DFT results

rev-vdW-DF2 predicts that TeSe₂ in P3̄m1 has an energy relative to the P41212 phase of -144.4 meV atom⁻¹.
PET-MAD-S 1.6 (machine-learned potential) gives GeSe2 in P63/mmc (remark: doubtful: it includes the strain energy of another functional's geometry) an energy relative to the P41212 phase of 366.5 meV atom⁻¹.
non-SCC DFTB (tight binding) gives SiO2 in P6222 an energy relative to the P41212 phase of 1.74 meV atom⁻¹.